With GLLB-SC, we obtain for SnGeC2 in P63mc a mean electron effective mass of 0.14 m_e.
With MACE-MPA-0 (machine-learned potential), we obtain for HfZrGeSiO₈ in I4̄ (1:1 superlattice) a volume of 10.4 Å³/atom.
With GGA-PBEsol, we obtain for YFeCuNi₃ in P6̄m2 a net magnetic moment of 0.54 μB/atom.
With GGA-PBEsol, we obtain for Sr₂MgZnF₈ in P4/mmm (1:1 superlattice) (remark: doubtful) a hole mass (harmonic mean over directions) of 1.977 m_e.
Calculations on hcp Ru in P6₃/mmc with GGA-PBEsol yield a density of 12.61 g/cm³, a mean distance to the nearest neighbour of 2.630 Å, a lattice constant a of 2.692 Å, a lattice constant c of 4.243 Å and a mean distance from Ru to its 12 nearest neighbours of 2.661 Å. Experimentally, Ru (P63/mmc) has a density of 12.4 g/cm³ (hcp, 293 K) and a = 2.704, c = 4.282 Å (hcp, 298 K).
With SCAN, we obtain for Nb6IrAu in Pm-3 (1 + 1 superlattice) (remark: doubtful: it includes the strain energy of another functional's geometry) a formation energy of -0.41 eV/atom.
Calculations on ordered Hf₀.₅Ti₀.₅Ge in Amm2 with r²SCAN+rVV10 (remark: doubtful) yield a formation energy of -0.51 eV/atom.
With PBE+D3(BJ), we obtain for a nanosheet of TiSSe (2L, θ = 180°, Se atop S) a lattice constant a of 3.421 Å, a mean distance to the nearest neighbour of 2.453 Å, a height between the outermost atoms of 9.330 Å and a spacing of the two layers' centres of 6.331 Å.
Calculations on a nanosheet of ordered InSe₀.₅S₀.₅ (bilayer, 180° twist, Se above a hollow site) with r²SCAN+rVV10 (remark: doubtful) yield an electron affinity of 4.70 eV.
With AM05, we obtain for FeCoPt4Ni2 in Pmmm (1 + 1 superlattice) a density of states within about 0.4 eV of the Fermi level of 1.183 states/eV per atom, a spin polarisation near the Fermi level of -33.01 % and a largest spin moment on one atom of 2.934 μB.
With GGA-PBE, we obtain for CsTlCl3 in Fm-3m a calculated band gap of 1.03 eV. Experiment gives CsTlCl3 (perovskite) an optical gap of 2.5 eV (approximate).
With GGA-PBEsol, we obtain for KLaTiRuO6 in P4/mmm (2 + 2 superlattice) a density of states within about 0.4 eV of the Fermi level of 0.317 states/eV per atom and a spin polarisation near the Fermi level of -22.69 %.